First-principles data

We ran HSE06 on Rb2HfTe3O12 [R-3m] and found that its calculated least direct gap is 3.92 eV and its calculated band gap with spin-orbit coupling is 3.45 eV. We ran HSE06 on Ba3Sn2O7 [I4/mmm] and found that its calculated least direct gap is 3.87 eV and its calculated band gap with spin-orbit coupling is 3.54 eV. We ran HSE06 on Ca₂Sn₃O₈ [C2/m] and found that its calculated least direct gap is 4.60 eV and its calculated band gap with spin-orbit coupling is 4.33 eV. When Ca₆Sn₂O [Fm3̄m] is calculated with HSE06, the calculated least direct gap is 0.79 eV and the calculated band gap with spin-orbit coupling is 0.64 eV. We ran HSE06 on CdPo [F-43m] and found that its calculated least direct gap is 0.18 eV. We ran r2SCAN on CuAl₃P₂Se₂ [P4̄m2] and found that its calculated least direct gap is 1.22 eV. When stannite Cu₂CdGeTe₄ is calculated with r2SCAN+rVV10, the calculated least direct gap is 0.20 eV and the calculated band gap with spin-orbit coupling is 0.00 eV.